DFT results

We ran r2SCAN+rVV10 on Fe substituting for W in hP12-WB2 (P63/mmc) (1 in 16) and found that its substitutional energy is 1.02 eV.
We ran DFT (PBEsol) on a neutral Nb-on-Ru antisite in NbRuIr2 (P4/mmm) (32-atom cell) and found that its electronic DOS in a window of about ±0.4 eV centered on the Fermi energy is 0.694 states/eV per atom.
We ran hybrid DFT (HSE06) on the (101) surface of Ta2Ge (I4/mcm) (6.0 Å film) and found that its electronic DOS in a window of about ±0.2 eV centered on the Fermi energy is 0.640 states/eV per atom.
We ran vdW-DF2 on Cd substituting for In (site 2 of 4) in Ba2In5Ga3 (C222) (1 in 15) and found that its electronic DOS in a window of about ±0.4 eV centered on the Fermi energy is 0.326 states/eV per atom.
When Cu2CdGeSe2S2 (#42) is calculated with DFT (r2SCAN), the strong-absorption onset (α = 10 μm⁻¹) is 1.591 eV, the optical reflectance for 589 nm light is 27.47 %, the n at 589 nm is 2.881, the imaginary part of the refractive index at 589 nm is 0.909, the n at 193 nm is 2.265 and the imaginary part of the refractive index at 193 nm is 1.663.
When substitutional aluminum on the silicon site (next to 2 Ge and 2 Si) in GeSi2 (#10) (1 out of 16) is calculated with hybrid DFT (HSE06), the calculated maximum gap around the Fermi energy is 0.692 eV and the calculated ε(lowest unoccupied) − ε(highest occupied) is 0.000 eV.
We ran DFT-LDA on Y2RuAgC (#123) and found that its electronic DOS in a window of about ±0.4 eV centered on the Fermi energy is 0.464 states/eV per atom.
When Ca5Cu2Cd (#69) is calculated with TM, the electronic DOS in a window of about ±0.4 eV centered on the Fermi energy is 0.703 states/eV per atom.
When a neutral Ga vacancy (site 1 of 6) in InGa3TeSe3 (P1) (32-atom cell) is calculated with HSE06+D3(BJ) (remark: doubtful), the calculated maximum gap around the Fermi energy is 0.932 eV.
We ran DFT (r2SCAN) on the (110) surface of Ir3PtGa4 (P4/mmm) (8.2 Å film) and found that its average nearest-neighbor distance ⟨dNN⟩ is 2.566 Å, its slab thickness d between the centres of the outermost atoms is 6.880 Å and its minimum distance between any two atoms is 2.475 Å.
We ran HISS on the (001) surface of TaRhP (Pnma) (7.1 Å film) (remark: doubtful: it includes the strain energy of another functional's geometry) and found that its surface formation energy is 2.51 J/m².
When alpha-Nb3Br8 is calculated with rVV10, the electronic DOS in a window of about ±0.4 eV centered on the Fermi energy is 0.258 states/eV per atom.